Simulation summary

Crystal, Space group, System, Functional, Remark, Result
a-InGaZnO (In:Ga:Zn = 1:3:6), -, nearest metal to an H on metal at an O vacancy holding one H (charge -1; with two electrons trapped on metals), HSE06 on r2SCAN geometries, such values missed their lab check; a learned potential made the glass; most sites may ionize in a larger cell; most sites are probably less stable than at charge +1, "mean absolute ⁷¹Ga quadrupolar coupling constant C_Q over 11 sites where that atom is Ga 21.7 MHz; ⁷¹Ga QCC magnitude (C_Q), min. of 11 sites where the metal is Ga 11.0 MHz; maximum absolute ⁷¹Ga quadrupolar coupling constant C_Q among 11 sites where that atom is Ga 30.0 MHz; 1σ width of the distribution of ⁷¹Ga quadrupolar coupling magnitudes C_Q over 11 sites where that atom is gallium 6.6 MHz"
Sn at the coincidence interface of Cu(111) with two sheets of 2H-MoS2, -, "solute coverage 1 atom per 1.04 nm², 19:12 coincidence cell, 6.6° rotation, MoS2 strained -0.2% and -0.2%", RPBE+D4, "the same calculation in r2SCAN missed its lab check; an idealized interface, with no sites tried inside the MoS2", "Rice-Wang change in cleavage work per impurity atom (negative when embrittling), impurity left on the Cu side of the cleaved interface -1.56 eV"
gaseous Si(OH)2(OEt)2, -, name: diethoxydihydroxysilane, G0W0@ωB97X-D3(BJ)//ωB97X-D3(BJ), -, "ionization energy of occupied level 1, counted from the highest, degenerate levels grouped 10.8 eV; ionization energy of occupied level 2, counted from the highest, degenerate levels grouped 11.0 eV; ionization energy of occupied level 3, counted from the highest, degenerate levels grouped 11.6 eV; ionization energy of occupied level 4, counted from the highest, degenerate levels grouped 12.6 eV; ionization energy of occupied level 5, counted from the highest, degenerate levels grouped 13.3 eV; ionization energy of occupied level 6, counted from the highest, degenerate levels grouped 13.4 eV"
"CuI* → Cu* + I* on θ-CuAl2(001) terminated by Al, CH3CH(CH2)CH3-precovered at 3.4 per nm²", -, slab cell with a surface area of 1.46 nm², RPBE//rev-vdW-DF2, the surface itself rearranges; DFT didn't follow the whole path, "activation energy (Ea) relative to the adsorbed reactant state 0.30 eV; transition-state energy relative to the separately adsorbed products 0.69 eV; ETS − E(gas-phase reactant) -1.81 eV; transition-state energy relative to that on the clean surface, both referenced to the gas phase 0.32 eV"
β-Si3N4(0001) with 6.0 NH2/nm² and 6.0 NH/nm², -, "band of the Si-N stretch of NH2 bonded to Hf and Si (the lower in wavenumber of 2 such; 2 modes per cell) at the reacting site before the step N-HfCl2(NH2)* + NH3 → N-HfCl(NH2)2* + HCl (earlier: HfCl4 binds at N-H and loses Cl as HCl, then NH3 replaces the grafted group's Cl with NH2, releasing HCl), 1.5 nm² per periodic cell", PBEsol, "such values missed their lab check in r2SCAN+rVV10; less sure, as it couples to atoms that were held", ω_harm (intensity-weighted mean) 758 cm^-1
MoH2Cp2* → MoH2(Cp)* + (Cp)* on Mo(321) precovered with 10.8 H per nm², -, slab cell with a surface area of 1.67 nm², rev-vdW-DF2, this method missed its lab check on clean surfaces' barriers, "ETS − E(gas-phase reactant) -3.11 eV; transition-state energy relative to that on the clean surface, both referenced to the gas phase 1.43 eV"
Si, -, "substitutional gallium neighboring the nickel interstitial, charge-state-specific ground-state geometry", DD-r2SCAN, -, "lowest eigenvalue of the elastic dipole tensor in charge state 0 (positive for lattice expansion) 1.8 eV; intermediate principal elastic dipole component, charge 0 (sign convention: positive = expansive) 5.9 eV; maximum eigenvalue of the elastic dipole tensor Pij for q = 0 (positive = expansive) 9.1 eV"
monoclinic HfO2, P21/c, "calcium incorporated on the hafnium sublattice neighboring fluorine incorporated on the oxygen sublattice, charge-state-specific ground-state geometry", HSE06, not checked against measurements, "P_min (q = -1, EF at VBM), lowest principal value of the elastic dipole tensor Pij (P > 0 for expansion) 6.5 eV; second-largest principal value of the elastic dipole tensor Pij at q = -1 with the Fermi level at the valence band edge (positive sign for expansion) 8.2 eV; largest elastic dipole eigenvalue at charge -1, Fermi energy at the valence-band maximum (positive if the lattice expands) 14.8 eV"